Simulation summary

trigonal Bi2TeSCl2 (P3m1, No. 156) was studied in r2SCAN+rVV10, where its electron mass (in the ab plane) equals 0.39 m_e.

Within r2SCAN+rVV10, tetragonal RbTl2VSe4 (I-42m, No. 121) is found to have an electron mass (in the ab plane) of 1.7 m_e and an electron mass (along c) of 6.3 m_e.

Within r²SCAN, monoclinic Li3Sc2PuS6 (C2/m, No. 12) is found to have an electron mass (along b) of 4.2 m_e and an electron mass (normal to the bc plane) of 33 m_e.

Within r²SCAN, Na3Sr2RuO6 (C2/m) is found to have an electron mass (along a) of 5.3 m_e, an electron mass (along b) of 20 m_e and an electron mass (normal to the ab plane) of 35 m_e.

Eu2H2BrCl (P4mm) was studied in r²SCAN, where its electron mass (in the ab plane) equals 0.49 m_e and its electron mass (along c) equals 1.4 m_e.

Within r2SCAN+U, monoclinic GaCrO3 (C2/c, No. 15) is found to have an electron mass (at 9° from the normal to the bc plane) of 2.6 m_e, an electron mass (along b) of 2.7 m_e and an electron mass (at 9° from c) of 6.6 m_e.

Tl2CaF4 (I4/mmm) was studied in r²SCAN, where its electron mass (in the ab plane) equals 0.46 m_e and its electron mass (along c) equals 1.0 m_e.

In2Ga3P3S3 (Pmm2) was studied in r²SCAN, where its electron mass (along b) equals 0.17 m_e, its electron mass (along a) equals 0.19 m_e and its electron mass (along c) equals 0.22 m_e.

olivine-type Mg2SnS4 was studied in r²SCAN, where its electron mass (along c) equals 0.57 m_e, its electron mass (along b) equals 0.59 m_e and its electron mass (along a) equals 2.4 m_e.

triclinic ScSe2 (P-1, No. 2) was studied in r2SCAN+rVV10, where its electron mass (at 17° from [11−1]) equals 0.23 m_e, its electron mass (at 13° from [101]) equals 0.78 m_e and its electron mass (at 26° from [1−10]) equals 4.5 m_e.

Within r²SCAN, monoclinic CsHgHF6 (Cm, No. 8) is found to have an electron mass (along c) of 2.0 m_e and an electron mass (normal to the bc plane) of 17 m_e.

Within r2SCAN+rVV10, tetragonal CH3LaO7S (P43, No. 78) is found to have an electron mass (along c) of 3.8 m_e.

Within r2SCAN+rVV10, monoclinic Li3Sm2YTe6 (C2/m, No. 12) is found to have an electron mass (along a) of 0.36 m_e, an electron mass (along b) of 0.37 m_e and an electron mass (normal to the ab plane) of 0.46 m_e.

Within r²SCAN, trigonal Ca6N3IBr2 (P-3m1, No. 164) is found to have an electron mass (in the ab plane) of 0.58 m_e and an electron mass (along c) of 0.67 m_e.

monoclinic Sr2LaIrO6 (C2/m, No. 12) was studied in r²SCAN, where its electron mass (along b) equals 4.0 m_e, its electron mass (at 3° from a) equals 6.7 m_e and its electron mass (at 3° from the normal to the ab plane) equals 7.1 m_e.

Within r2SCAN+rVV10, Cu2MoO4(SeO3) (P21/c) is found to have an electron mass (at 2° from c) of 3.6 m_e.

Within r²SCAN, Ca4Ce3NpN8 (R-3m) is found to have an electron mass (in the ab plane) of 23 m_e and an electron mass (along c) of 7.5 m_e.

AuGa5Te8 (C2) was studied in r2SCAN+rVV10, where its electron mass (along c) equals 0.13 m_e, its electron mass (along a) equals 0.20 m_e and its electron mass (along b) equals 0.23 m_e.

Within r2SCAN+rVV10, orthorhombic Ba2HfSe3S (Immm, No. 71) is found to have an electron mass (along a) of 0.17 m_e and an electron mass (along b) of 0.19 m_e.

trigonal MnInPaO6 (P312, No. 149) was studied in r2SCAN+U, where its electron mass (in the ab plane) equals 7.8 m_e and its electron mass (along c) equals 44 m_e.

monoclinic C5H10N2O (Cc, No. 9) was studied in r2SCAN+rVV10, where its electron mass (along c) equals 1.9 m_e, its electron mass (along b) equals 5.4 m_e and its electron mass (normal to the bc plane) equals 6.1 m_e.

Within r²SCAN, tetragonal Zn2PtO4 (P4322, No. 95) is found to have an electron mass (in the ab plane) of 0.70 m_e and an electron mass (along c) of 11 m_e.

trigonal Cs3Tl2NpCl9 (P-3m1, No. 164) was studied in r2SCAN+rVV10, where its electron mass (in the ab plane) equals 18 m_e.

triclinic C3BiH9 (P-1, No. 2) was studied in r2SCAN+rVV10, where its electron mass (at 15° from [1−10]) equals 0.49 m_e, its electron mass (at 23° from [111]) equals 0.72 m_e and its electron mass (at 9° from [11−1]) equals 2.5 m_e.

monoclinic Rb6Ge2O7 (P21/c, No. 14) was studied in r²SCAN, where its electron mass (at 16° from the normal to the ab plane) equals 0.40 m_e, its electron mass (at 16° from a) equals 0.42 m_e and its electron mass (along b) equals 0.43 m_e.

triclinic TlFe2SnCl8 (P1, No. 1) was studied in r2SCAN+U+rVV10, where its electron mass (at 8° from b) equals 14 m_e and its electron mass (at 30° from [1−11]) equals 36 m_e.

monoclinic Li3TaO4 (P2/c, No. 13) was studied in r²SCAN, where its electron mass (at 26° from [101]) equals 3.1 m_e, its electron mass (at 15° from [10−1]) equals 3.2 m_e and its electron mass (along b) equals 5.8 m_e.

Within r2SCAN+rVV10, Sb2Se3 (R-3c) is found to have an electron mass (in the ab plane) of 0.16 m_e and an electron mass (along c) of 0.23 m_e. When Sb2Se3 (Pnma) is measured, the electron mass is 2.2 m_e.

monoclinic Ba2ThBe2As4 (C2/m, No. 12) was studied in r2SCAN+rVV10, where its electron mass (along b) equals 0.20 m_e, its electron mass (at 8° from c) equals 0.32 m_e and its electron mass (at 8° from the normal to the bc plane) equals 1.2 m_e.

GeOF2 (P21) was studied in r2SCAN+rVV10, where its electron mass (along b) equals 0.54 m_e, its electron mass (at 4° from the normal to the ab plane) equals 0.58 m_e and its electron mass (at 4° from a) equals 0.64 m_e.

Within r2SCAN+rVV10, trigonal Cs3ClF2 (P-3m1, No. 164) is found to have an electron mass (in the ab plane) of 0.47 m_e and an electron mass (along c) of 0.48 m_e.

Within r2SCAN+rVV10, RbNdGeS4 (P21/m) is found to have an electron mass (along b) of 0.48 m_e, an electron mass (at 3° from a) of 0.84 m_e and an electron mass (at 3° from the normal to the ab plane) of 15 m_e.